Computed values

amorphous indium-zinc oxide (1:1 In:Zn), O vacancy holding one H (charge 0; as H on metal; the missing O was bonded to 2 In and 2 Zn; nearest metals In at 2.0 Å, Zn at 2.1 Å, In at 2.2 Å, Zn at 2.3 Å and Zn at 3.0 Å) | HSE (remark: not checked against measurements; a learned potential made the glass; it may ionize in a larger cell) | relative energy E_rel (zero at the mean of the two neighboring charge states, positive for a never-stable form): 1.20 eV
amorphous InGaZnO_x (In/Ga/Zn molar ratio 1/1/2), O vacancy (charge +1; the missing O was bonded to 1 In and 2 Zn; nearest metals Zn at 1.7 Å, Zn at 2.2 Å, In at 2.2 Å, Zn at 2.8 Å and In at 3.2 Å) | HSE (remark: not checked against measurements; a learned potential made the glass; it may ionize in a larger cell) | relative energy E_rel (zero at the mean of the two neighboring charge states, positive for a never-stable form): 0.40 eV
a-InGaZnO4, O vacancy holding one H (charge 0; as H on metal; the missing O was bonded to 1 In, 1 Ga and 1 Zn; nearest metals Ga at 1.8 Å, In at 2.0 Å, Zn at 2.5 Å, Zn at 2.8 Å and Ga at 3.6 Å) | HSE (remark: not checked against measurements; a learned potential made the glass; it may ionize in a larger cell) | relative energy E_rel (zero at the mean of the two neighboring charge states, positive for a never-stable form): 0.74 eV
amorphous indium-zinc oxide (1:2 In:Zn), O vacancy (charge +1; the missing O was bonded to 1 In and 3 Zn; nearest metals In at 2.2 Å, Zn at 2.4 Å, Zn at 2.5 Å, Zn at 2.6 Å and Zn at 3.3 Å) | HSE (remark: not checked against measurements; a learned potential made the glass; the structure isn't a minimum in HSE06; it may ionize in a larger cell) | relative energy E_rel (zero at the mean of the two neighboring charge states, positive for a never-stable form): 0.87 eV
amorphous gallium-zinc oxide (1:1 Ga:Zn), O vacancy (charge +1; the missing O was bonded to 3 Ga; nearest metals Ga at 1.8 Å, Ga at 2.0 Å, Ga at 2.1 Å, Zn at 3.3 Å and Zn at 3.6 Å) | HSE (remark: not checked against measurements; a learned potential made the glass) | relative energy E_rel (zero at the mean of the two neighboring charge states, positive for a never-stable form): 0.90 eV
a-Ga2O3, O vacancy holding one H (charge 0; as H on metal; the missing O was bonded to 2 Ga; nearest metals Ga at 1.2 Å, Ga at 2.2 Å, Ga at 3.2 Å, Ga at 3.5 Å and Ga at 3.5 Å) | HSE (remark: not checked against measurements; a learned potential made the glass) | relative energy E_rel (zero at the mean of the two neighboring charge states, positive for a never-stable form): 1.85 eV
amorphous gallium-zinc oxide (2:1 Ga:Zn), O vacancy (charge +1; the missing O was bonded to 3 Ga; nearest metals Ga at 1.7 Å, Ga at 2.4 Å, Zn at 3.3 Å, Zn at 3.4 Å and Ga at 3.5 Å) | HSE (remark: not checked against measurements; a learned potential made the glass) | relative energy E_rel (zero at the mean of the two neighboring charge states, positive for a never-stable form): 0.66 eV
amorphous InGaZnO_x (In/Ga/Zn molar ratio 4/2/3), O vacancy (charge +1; the missing O was bonded to 1 In, 1 Ga and 1 Zn; nearest metals Ga at 1.7 Å, In at 2.0 Å, Zn at 2.3 Å, In at 3.2 Å and Zn at 3.4 Å) | HSE (remark: not checked against measurements; a learned potential made the glass) | relative energy E_rel (zero at the mean of the two neighboring charge states, positive for a never-stable form): 0.65 eV
amorphous InGaZnO_x (In/Ga/Zn molar ratio 1/3/2), O vacancy (charge +1; the missing O was bonded to 1 In, 1 Ga and 1 Zn; nearest metals Ga at 1.7 Å, Zn at 2.0 Å, In at 2.5 Å, Ga at 3.1 Å and In at 3.4 Å) | HSE (remark: not checked against measurements; a learned potential made the glass) | relative energy E_rel (zero at the mean of the two neighboring charge states, positive for a never-stable form): 0.81 eV
amorphous indium-zinc oxide (1:5 In:Zn), O vacancy (charge +1; the missing O was bonded to 4 Zn; nearest metals Zn at 1.8 Å, Zn at 2.1 Å, Zn at 2.3 Å, Zn at 2.6 Å and Zn at 3.6 Å) | HSE (remark: not checked against measurements; a learned potential made the glass; it may ionize in a larger cell) | relative energy E_rel (zero at the mean of the two neighboring charge states, positive for a never-stable form): 0.96 eV
amorphous indium-zinc oxide (5:1 In:Zn), O vacancy (charge +1; the missing O was bonded to 3 In; nearest metals In at 2.3 Å, In at 2.4 Å, In at 2.8 Å, In at 3.0 Å and In at 3.2 Å) | HSE (remark: not checked against measurements; a learned potential made the glass; it may ionize in a larger cell) | relative energy E_rel (zero at the mean of the two neighboring charge states, positive for a never-stable form): 0.71 eV
amorphous indium-gallium oxide (1:2 In:Ga), O vacancy (charge +1; the missing O was bonded to 1 In and 2 Ga; nearest metals Ga at 1.5 Å, Ga at 2.1 Å, In at 2.2 Å, Ga at 3.4 Å and Ga at 3.4 Å) | HSE (remark: not checked against measurements; a learned potential made the glass) | relative energy E_rel (zero at the mean of the two neighboring charge states, positive for a never-stable form): 1.69 eV
amorphous InGaZnO_x (In/Ga/Zn molar ratio 1/3/6), O vacancy (charge +1; the missing O was bonded to 1 Ga and 2 Zn; nearest metals Zn at 1.8 Å, Ga at 1.8 Å, Ga at 2.8 Å, Zn at 2.9 Å and Zn at 3.4 Å) | HSE (remark: not checked against measurements; a learned potential made the glass; it may ionize in a larger cell) | relative energy E_rel (zero at the mean of the two neighboring charge states, positive for a never-stable form): 0.87 eV
amorphous In-Ga-Zn oxide (In:Ga:Zn = 2:1:1), O vacancy (charge +1; the missing O was bonded to 3 In; nearest metals In at 1.8 Å, In at 2.1 Å, In at 2.3 Å, In at 3.1 Å and Ga at 3.3 Å) | HSE (remark: not checked against measurements; a learned potential made the glass; it may ionize in a larger cell) | relative energy E_rel (zero at the mean of the two neighboring charge states, positive for a never-stable form): 0.30 eV
amorphous InGaZnO_x (In/Ga/Zn molar ratio 2/1/2), O vacancy (charge +1; the missing O was bonded to 3 In; nearest metals In at 2.1 Å, In at 2.2 Å, In at 2.6 Å, In at 3.3 Å and Zn at 3.5 Å) | HSE (remark: not checked against measurements; a learned potential made the glass) | relative energy E_rel (zero at the mean of the two neighboring charge states, positive for a never-stable form): 0.13 eV
amorphous InGaZnO_x (In/Ga/Zn molar ratio 5/1/6), O vacancy holding one H (charge 0; as H on metal; the missing O was bonded to 1 In and 3 Zn; nearest metals Zn at 1.9 Å, Zn at 2.0 Å, In at 2.2 Å, Zn at 2.2 Å and Zn at 3.1 Å) | HSE (remark: not checked against measurements; a learned potential made the glass; it may ionize in a larger cell) | relative energy E_rel (zero at the mean of the two neighboring charge states, positive for a never-stable form): 1.02 eV
amorphous indium-gallium oxide (2:1 In:Ga), O vacancy (charge +1; the missing O was bonded to 2 In and 2 Ga; nearest metals Ga at 1.8 Å, Ga at 1.9 Å, In at 2.6 Å, In at 2.9 Å and Ga at 3.4 Å) | HSE (remark: not checked against measurements; a learned potential made the glass) | relative energy E_rel (zero at the mean of the two neighboring charge states, positive for a never-stable form): 1.67 eV
amorphous indium-gallium oxide (1:1 In:Ga), O vacancy (charge +1; the missing O was bonded to 2 In and 1 Ga; nearest metals In at 2.0 Å, In at 3.0 Å, Ga at 3.1 Å, Ga at 3.2 Å and Ga at 3.3 Å) | HSE (remark: not checked against measurements; a learned potential made the glass) | relative energy E_rel (zero at the mean of the two neighboring charge states, positive for a never-stable form): 0.35 eV
amorphous InGaZnO_x (In/Ga/Zn molar ratio 1/2/1), O vacancy (charge +1; the missing O was bonded to 2 Ga and 1 Zn; nearest metals Ga at 1.9 Å, Zn at 1.9 Å, Ga at 1.9 Å, Ga at 3.1 Å and Ga at 3.3 Å) | HSE (remark: not checked against measurements; a learned potential made the glass; the structure isn't a minimum in HSE06) | relative energy E_rel (zero at the mean of the two neighboring charge states, positive for a never-stable form): 1.55 eV
amorphous Ga-Zn oxide (Ga:Zn = 5:1), O vacancy (charge +1; the missing O was bonded to 2 Ga and 1 Zn; nearest metals Ga at 1.9 Å, Ga at 1.9 Å, Zn at 2.6 Å, Ga at 3.1 Å and Ga at 3.3 Å) | HSE (remark: not checked against measurements; a learned potential made the glass) | relative energy E_rel (zero at the mean of the two neighboring charge states, positive for a never-stable form): 0.98 eV
amorphous gallium-zinc oxide (1:5 Ga:Zn), O vacancy (charge +1; the missing O was bonded to 4 Zn; nearest metals Zn at 1.8 Å, Zn at 2.3 Å, Zn at 2.5 Å, Zn at 2.7 Å and Zn at 3.1 Å) | HSE (remark: not checked against measurements; a learned potential made the glass; it may ionize in a larger cell) | relative energy E_rel (zero at the mean of the two neighboring charge states, positive for a never-stable form): 0.80 eV
amorphous InGaZnO_x (In/Ga/Zn molar ratio 4/1/1), O vacancy (charge +1; the missing O was bonded to 4 In; nearest metals In at 2.2 Å, In at 2.3 Å, In at 2.5 Å, In at 2.7 Å and Ga at 3.3 Å) | HSE (remark: not checked against measurements; a learned potential made the glass; it may ionize in a larger cell) | relative energy E_rel (zero at the mean of the two neighboring charge states, positive for a never-stable form): 0.40 eV
amorphous indium-gallium oxide (1:5 In:Ga), O vacancy (charge +1; the missing O was bonded to 1 In and 2 Ga; nearest metals Ga at 1.8 Å, Ga at 2.0 Å, In at 2.1 Å, Ga at 3.6 Å and Ga at 3.6 Å) | HSE (remark: not checked against measurements; a learned potential made the glass) | relative energy E_rel (zero at the mean of the two neighboring charge states, positive for a never-stable form): 0.34 eV
amorphous Ga-Zn oxide (Ga:Zn = 1:2), O vacancy (charge +1; the missing O was bonded to 1 Ga and 3 Zn; nearest metals Ga at 1.6 Å, Zn at 2.3 Å, Zn at 2.4 Å, Zn at 2.5 Å and Ga at 3.5 Å) | HSE (remark: not checked against measurements; a learned potential made the glass) | relative energy E_rel (zero at the mean of the two neighboring charge states, positive for a never-stable form): 0.39 eV